Calculated properties

1. HCOOH on hydroxylated monoclinic HfO₂(1̄11) with 2.3 terminal and 2.3 bridging OH per nm², coverage 0.76 per nm², reacted: split into CHO2 (on Hf) and H (on O), 1 O-H bond opened: ωB97M-V//r2SCAN+rVV10 (remark: not checked against measurements; other products may be lower) adsorption energy of the reacted state relative to the gas-phase molecule (negative if exothermic) -2.53 eV
2. O3 adsorbed on α-cristobalite SiO2(101) with 2.4 OSiMe3 and 2.4 OH per nm², coverage 0.61 per nm², reacted: CH3O3 (with CH3 from the surface, on Si), 1 O-O bond opened and 1 O-O bond formed: ωB97M-V//r2SCAN+rVV10 (remark: not checked against measurements; one of several forms of this termination; other products may be lower) adsorption energy of the reacted state relative to the gas-phase molecule (negative if exothermic) -3.37 eV
3. HBr/anatase-TiO₂(101), clean surface, coverage 0.86 per nm², reacted: split into Br (on Ti) and H (on O), 1 Br-H bond opened: ωB97M-V//r2SCAN+rVV10 (remark: not checked against measurements; other products may be lower) adsorption energy of the reacted state relative to the gas-phase molecule (negative if exothermic) -1.07 eV
4. XeF₂ at the mono-H-terminated Si(111) surface, one H per topmost Si, coverage 0.87 per nm², reacted: split into Xe (unbound), F (on Si) and HF (with H from the surface, unbound), 2 Xe-F bonds opened: HSE06-D3//r2SCAN+rVV10 (remark: not checked against measurements; other products may be lower) adsorption energy of the reacted state relative to the gas-phase molecule (negative if exothermic) -5.78 eV
5. adsorption structure of H₂S on bare, non-hydroxylated β-Si₃N₄(0001), coverage 0.67 per nm², reacted: split into SH (on Si) and H (on N), 1 S-H bond opened: RPBE-D3//r2SCAN+rVV10 (remark: not checked against measurements; the surface is metastable, as it has a lower form; other products may be lower) adsorption energy of the reacted state relative to the gas-phase molecule (negative if exothermic) -3.03 eV
6. Si₂H₆ on clean Si₀.₅Ge₀.₅(100)-p(2×2) with buckled dimers, coverage 0.82 per nm², reacted: split into SiH3 (on Si) and SiH3 (on Ge), 1 Si-Si bond opened: RPBE-D3//r2SCAN+rVV10 (remark: the same calculation in r2SCAN+rVV10 missed its lab check; one random arrangement of the alloy; other products may be lower) adsorption energy of the reacted state relative to the gas-phase molecule (negative if exothermic) -1.77 eV